DFT results

formula & symmetry & system & method & remark & result \\
\hline
amorphous oxide with a metal composition of In:Ga:Zn = 2:1:2 & - & O atom (neighbours Ga at 1.84 Å (which has 3 O), In at 2.12 Å (4 O), In at 2.24 Å (6 O); 3.06 Å from the defect) at an O vacancy (charge +1; the missing O was bonded to 2 In, 1 Ga and 1 Zn; nearest metals Ga at 1.8 Å, Zn at 1.9 Å, In at 2.7 Å, In at 2.8 Å and Zn at 3.3 Å) & HSE06 on r2SCAN geometries & not checked against measurements; a learned potential made the glass; this form is never the stable one in HSE06 & isotropic ¹⁷O hyperfine coupling -40.1 MHz; principal ¹⁷O hyperfine value (smallest in size) -29.3 MHz; principal ¹⁷O hyperfine value (middle in size) -29.4 MHz; principal ¹⁷O hyperfine value (largest in size) -61.6 MHz \\
reaction intermediate of MoO$_2$Br$_2$ + AlI$_3$ → MoO$_2$BrI + AlBrI$_2$ (ligand exchange, gas phase) & - & total spin 0, having both the existing and the new bonds & ωB97X-D3(BJ) & - & entropy at 298 K and 1 bar relative to the separated reactants -169.4 J/(mol K); total Hirshfeld charge on the first reactant's atoms 0.00 e \\
elementary step cyclo[CH$_2$CH$_2$CH$_2$CH$_2$CH$_2$CH$_2$CH$_2$CH$_2$]* → cyclo[CH$_2$CH$_2$CH$_2$CH$_2$CH$_2$CH$_2$CH$_2$CH]* + H* on the Ru(0001) surface & - & - & harmonic transition-state theory on rev-vdW-DF2 & this method missed its lab check on barriers & log10 of the forward rate constant in s⁻¹ (200 °C) 6.7; log10 of the forward rate constant in s⁻¹ (300 °C) 7.8; log10 of the forward rate constant in s⁻¹ (400 °C) 8.6; log10 of the backward rate constant in s⁻¹ (300 °C, per site at unit coverages) 5.8; log10 of the reaction probability per collision from the gas (300 °C) -1.4 \\
Al4Ca & I4/mmm & 0.2 at.% excess Al & r2SCAN + dilute-defect thermodynamics & this method missed its lab check on diffusion in compounds & effective activation energy at 300 °C of diffusion by the Al vacancy, formation plus migration (in the basal plane) 1.01 eV; effective activation energy at 300 °C of diffusion by the Ca antisite-vacancy pair, formation plus migration (in the basal plane) 4.76 eV; effective activation energy at 300 °C of diffusion by the Al interstitial, formation plus migration (in the basal plane) 2.24 eV \\